First-principles data

We ran r2SCAN+rVV10//rev-vdW-DF2 on the dissociation of adsorbed HCOOH into adsorbed HCOO and H on Ru(0001) with 1.3 preadsorbed ethylbenzene molecules per nm² (1.59 nm² cell, PhEt: ethylbenzene) (remark: the same calculation in rev-vdW-DF2 missed its lab check on clean surfaces' barriers; the clean surface's cell may differ in width) and found that its energy of the transition state less that on the clean surface, both relative to the gas is 0.01 eV.

We ran RPBE//rev-vdW-DF2 on the reaction CH3OH* + F* → CH3O* + HF* on Mo(110) precovered with 10.7 F per nm² (in-plane cell area 1.12 nm²) (remark: the layer has a lower arrangement that the search missed; the top lies below the separated reactants or products) and found that its energy of the transition state less that on the clean surface, both relative to the gas is -0.05 eV.